First-principles data

According to r²SCAN, ordered Ta0.625Nb0.375Co (space group Cm) has a volume per atom of 14 A^3/atom.

At the rVV10 level, neutral Ge_Te (site 10 of 10) in Bi3Ge4InTe10 (space group Pm) (36-atom simulation cell) (remark: doubtful: the average over energy may be far from the value at the Fermi level itself, and can even change the other way) shows a mean density of states in a window of roughly ±0.4 eV centred on EF of 0.331 states/eV per atom.

According to OFR2, neutral Si_i in Mg3PtSi2Y3 (space group P-62m) (27-atom simulation cell) has a mean density of states in a window of roughly ±0.4 eV centred on EF of 0.377 states/eV per atom.

According to r²SCAN, neutral V_Ta in Mo2NbTaW4 (space group P-4m2) (32-atom supercell, referenced to the pure elements) has a formation enthalpy of 4.6 eV.

At the PBEsol level, the (100) surface of Au7CuAl2 (space group I4/mmm) (8.3 Å film) (remark: doubtful) shows a mean density of states in a window of roughly ±0.2 eV centred on EF of 0.393 states/eV per atom.

According to HSE06, AgIr3Sc4 (space group R-3m) has a mean density of states in a window of roughly ±0.2 eV centred on EF of 0.450 states/eV per atom.

At the BEEF-vdW level, AgInSeTe(11-20) (space group R3m) (film thickness 4.4 Å) (remark: doubtful: it includes the strain energy of another functional's geometry) shows a specific surface energy of 0.1 J/m2.

At the TM level, Mo2TaTi (space group Cmcm) (remark: doubtful: it includes the strain energy of another functional's geometry) shows a formation energy of -0.1 eV/atom.

According to PBEsol, C4Ta2Ti3(001) (space group C2/m) (film thickness 6.5 Å) has a work function of 3.8 eV.

At the HSE06 level, a (110) thin film of AgMg3Sr4 (~11 Å thick, indexed on the ordered crystal's axes, outermost Sr replaced by Eu) shows a total magnetic moment per atom of 1.0 μ_B/atom.

At the HSE06+D3(BJ) level, Hf2NbTe6 (space group C2/m) (remark: doubtful: it includes the strain energy of another functional's geometry) shows a formation energy of -0.7 eV/atom.

At the TPSS level, neutral V_Hf in ordered Hf2Ge0.5Si0.5 (space group I422) (24-atom simulation cell) shows a mean density of states in a window of roughly ±0.4 eV centred on EF of 0.683 states/eV per atom.

According to rigid-ion Morse (force field), the (10-10) surface of 2H-CuAlO2 (space group P63/mmc) (9.9 Å film) has a specific surface energy of 1.2 J/m2.

According to PBEsol, Ga_In (site 1 of 2) in In3O2Sr9 (space group P-3) (substituted fraction x = 1/9) has a ΔE_sub of 0.5 eV.

At the HISS level, neutral N_i in Al2In6N5P3 (space group Cm) (32-atom simulation cell) shows a mean density of states in a window of roughly ±0.4 eV centred on EF of 0.077 states/eV per atom.

According to Stillinger-Weber (force field), ordered CdS0.25Se0.75 (space group Amm2) has a bulk modulus B of 55 GPa.

According to r²SCAN, W substituting for Cr in CaCrNiAs2 (space group I-4m2) (1 in 5) (remark: doubtful) has an a of 3.886 angstrom, a c-axis length of 12.27 angstrom, a mean dopant-site bond length (CN = 4) of 2.409 angstrom and a change in average atomic volume of 1.292 %.

According to PBEsol, HfN7Zr6 (space group I4/mmm) has a formation energy of -1.9 eV/atom.

At the MACE-MPA-0 (machine-learned potential) level, As2HfS2Zr (space group Imm2) shows a volume per atom of 19 A^3/atom.

At the GAM level, Hf5Ni4TiZn2 (space group I4/mmm) shows a mean density of states in a window of roughly ±0.4 eV centred on EF of 1.082 states/eV per atom.

According to PBEsol, neutral Co_Se in C2Co3O10Se2 (space group C2/m) (34-atom supercell, referenced to the pure elements) has a formation enthalpy of 0.3 eV.

According to SOGGA, Cl5Fr2OTa(100) (space group I4mm) (film thickness 10.6 Å) (remark: doubtful: it includes the strain energy of another functional's geometry) has a specific surface energy of 0.1 J/m2.

At the MS1 level, La2SeS3 (space group Pc) (remark: doubtful) shows a mh* (harmonic average over directions) of 0.370 m_0.

According to r2SCAN+SOC, neutral Y_Zn in AgY4Zn (space group P4/mmm) (24-atom simulation cell) has a mean density of states in a window of roughly ±0.4 eV centred on EF of 1.172 states/eV per atom.

According to DD-RSH-CAM, Ge_Si in zinc metasilicate ilmenite (substituted fraction x = 1/8) has a calculated largest energy gap near the Fermi level of 7.637 eV and a calculated gap between the highest occupied and lowest unoccupied levels of 7.637 eV.

At the PBEsol level, Cr substituting for Fe (next to 4 Al, 6 Fe and 4 Si) in Fe3AlSi2 (space group P4/mmm) (1 in 12) shows an a of 2.771 angstrom, a c-axis length of 8.359 angstrom, a mean dopant-site bond length (CN = 14) of 2.599 angstrom and a change in average atomic volume of 1.397 %.

At the PBEsol level, Lu_Sc in NiRuSc2 (space group Fm-3m) (substituted fraction x = 1/16) shows a mean density of states in a window of roughly ±0.4 eV centred on EF of 0.449 states/eV per atom.

At the HSE06 level, the (11-20) surface of NiAgCu2Al6 (space group P3m1) (8.3 Å film) (remark: doubtful: it includes the strain energy of another functional's geometry) shows a specific surface energy of 1.1 J/m2.

At the HSE06 level, neutral V_K (site 1 of 2) in HfK3O9Ta2 (space group P-3m1) (45-atom supercell, referenced to the pure elements) (remark: doubtful: it includes the strain energy of another functional's geometry) shows a formation enthalpy of 5.4 eV.

At the r²SCAN level, Sr substituting for Na in NaO3Cl (space group P213) (1 in 8) shows a ΔE_sub of 0.5 eV.

At the HSE06 level, neutral H_i in Cd3S2Se (space group Immm) (30-atom simulation cell) shows a calculated largest energy gap near the Fermi level of 0.645 eV and a calculated gap between the highest occupied and lowest unoccupied levels of 0.000 eV.

According to LDA, Na substituting for Si (site 2 of 2) in 4H-SiC (space group P63mc) (1 in 16) (remark: doubtful: it includes the strain energy of another functional's geometry) has a ΔE_sub of 6.7 eV.